{"formula": "tetragonal Al3NiTi12", "sg": "P4/mmm, tetragonal", "xc": "BEEF-vdW", "density of states within about 0.4 eV of the Fermi level [states/eV per atom]": 1.289}
{"formula": "monoclinic C5Ta2WZr2", "sg": "Cm, monoclinic", "case": "Hf_Zr (site 2 of 2), 1 in 6", "xc": "HSE06 hybrid DFT", "density of states within about 0.4 eV of the Fermi level [states/eV per atom]": 0.229}
{"formula": "L12 Co3Ti", "sg": "Pm-3m, cubic", "xc": "WC", "density of states within about 0.4 eV of the Fermi level [states/eV per atom]": 1.295, "spin polarisation near the Fermi level [%]": -41.01, "largest spin moment on one atom [μB]": 0.892}
{"formula": "orthorhombic Al2NbNiRu2", "sg": "Amm2, orthorhombic", "case": "Ga_Al (next to 4 Al, 2 Nb, 4 Ni and 4 Ru), 25% Ga", "xc": "DFT-LDA", "density of states within about 0.4 eV of the Fermi level [states/eV per atom]": 0.563}
{"formula": "CuAl2-type AgIn2", "case": "Al_In, 1 in 16", "xc": "r2SCAN meta-GGA", "remark": "doubtful", "density of states within about 0.4 eV of the Fermi level [states/eV per atom]": 0.344}
{"formula": "hexagonal S2Se6TaW3", "sg": "P-6m2, hexagonal", "case": "As_Se (site 1 of 3), 1 in 18", "xc": "rVV10", "density of states within about 0.4 eV of the Fermi level [states/eV per atom]": 0.215}
{"formula": "Mg2YAu", "sg": "F-43m", "xc": "DFT (PBEsol)", "density of states within about 0.4 eV of the Fermi level [states/eV per atom]": 0.522}
{"formula": "rhombohedral C5Si2TiW2", "sg": "R3m, rhombohedral", "case": "Ti_W[0] (site 2 of 2), 40-atom cell", "xc": "HSE06 hybrid DFT", "density of states within about 0.4 eV of the Fermi level [states/eV per atom]": 0.244}
{"formula": "antiperovskite InLa3O", "sg": "Pm-3m, cubic", "case": "Cd_In, 1 in 8", "xc": "DFT-LDA", "density of states within about 0.4 eV of the Fermi level [states/eV per atom]": 0.734}
{"formula": "TaTi5O12", "sg": "C2/m", "case": "S substituting for O (site 2 of 5), 1 in 24", "xc": "BEEF-vdW", "density of states within about 0.4 eV of the Fermi level [states/eV per atom]": 0.507}
{"formula": "hexagonal Fe2Ge3Mn3", "sg": "P6_3/mcm, hexagonal", "xc": "DFT (PBEsol)", "density of states within about 0.4 eV of the Fermi level [states/eV per atom]": 0.776, "spin polarisation near the Fermi level [%]": -45.08, "largest spin moment on one atom [μB]": 2.908}
{"formula": "orthorhombic Ba3PdSr2", "sg": "Immm, orthorhombic", "case": "In_Pd, 16.7% In", "xc": "r2SCAN meta-GGA", "density of states within about 0.4 eV of the Fermi level [states/eV per atom]": 1.090}
{"formula": "orthorhombic Ag5Al7", "sg": "Cmmm, orthorhombic", "case": "Sn_Al (next to 7 Ag and 5 Al), 14.3% Sn", "xc": "r2SCAN meta-GGA", "density of states within about 0.4 eV of the Fermi level [states/eV per atom]": 0.279}
{"formula": "monoclinic S7SeTa2W2", "sg": "Cm, monoclinic", "xc": "rVV10", "density of states within about 0.4 eV of the Fermi level [states/eV per atom]": 0.331}
{"formula": "orthorhombic AlNb8", "sg": "Fmmm, orthorhombic", "case": "Zr_Nb (next to 2 Al and 12 Nb), 3.12% Zr", "xc": "DFT (PBEsol)", "density of states within about 0.4 eV of the Fermi level [states/eV per atom]": 1.071}
{"formula": "tetragonal CrPPd5", "sg": "P4/mmm, tetragonal", "case": "Se_P, 1 in 4", "xc": "DFT-LDA", "density of states within about 0.4 eV of the Fermi level [states/eV per atom]": 0.737, "spin polarisation near the Fermi level [%]": 70.41, "net spin moment of the cell [μB]": 13.56, "largest spin moment on one atom [μB]": 3.070}
{"formula": "orthorhombic O2Se6SiSn3", "sg": "C222, orthorhombic", "xc": "DFT-LDA", "density of states within about 0.4 eV of the Fermi level [states/eV per atom]": 0.318}
{"formula": "monoclinic iridium", "sg": "C2/m, monoclinic", "case": "V_Ir[0] (site 2 of 2), 27-atom cell", "xc": "r2SCAN meta-GGA", "density of states within about 0.4 eV of the Fermi level [states/eV per atom]": 1.036}
{"formula": "tetragonal Al3Cu2Pt3", "sg": "P4mm, tetragonal", "case": "Co_Cu (next to 8 Al and 4 Pt), 1 in 8", "xc": "HSE06 hybrid DFT", "density of states within about 0.4 eV of the Fermi level [states/eV per atom]": 0.275}
{"formula": "tetragonal C8Nb3Ta5", "sg": "P4/mmm, tetragonal", "case": "V_Nb[0] (site 1 of 2), 32-atom cell", "xc": "HISS", "density of states within about 0.4 eV of the Fermi level [states/eV per atom]": 0.251}
{"formula": "Zr2Ta4C5Si", "sg": "Pm", "case": "neutral C vacancy (site 1 of 5), 24-atom cell", "xc": "optB88-vdW", "density of states within about 0.4 eV of the Fermi level [states/eV per atom]": 0.385}
{"formula": "C15 Co2Ti", "sg": "Fd-3m, cubic", "case": "Mg_Ti, 1 in 8", "xc": "SOGGA11", "density of states within about 0.4 eV of the Fermi level [states/eV per atom]": 1.581}
{"formula": "hexagonal Al3Ga2RuSc3", "sg": "P-62m, hexagonal", "xc": "r2SCAN meta-GGA", "density of states within about 0.4 eV of the Fermi level [states/eV per atom]": 0.517, "shear modulus (Hill average) [GPa]": 71.31, "Young's modulus (Hill average) [GPa]": 174.8, "elastic constant C11 [GPa]": 185.5, "elastic constant C12 [GPa]": 56.60, "elastic constant C13 [GPa]": 70.44}
{"formula": "tetragonal AlCuNb", "sg": "I4mm, tetragonal", "xc": "optB88-vdW", "density of states within about 0.4 eV of the Fermi level [states/eV per atom]": 0.407}